DFT results

- glassy Hf2Si2O5N2, reaction Hf-N + H2 → Hf-H + H-N of one molecule with one Hf-N bond, at one 2.01 Å bond picked for a low transition state, with the attacked Hf bonded to 3 O and 2 N, and the leaving N to 4 Hf at angles of 96°, 103° and 151° to the bond, in the product: r2SCAN+rVV10 (remark: a learned potential made the glass; other bonds change too; the attacked bond doesn't fully break) Bader charge on the attacked Hf atom 2.45 e, leaving N Bader charge -1.62 e, Bader charge of the molecule-derived attacking H -0.56 e, AIM charge on the hydrogen atom being transferred 0.37 e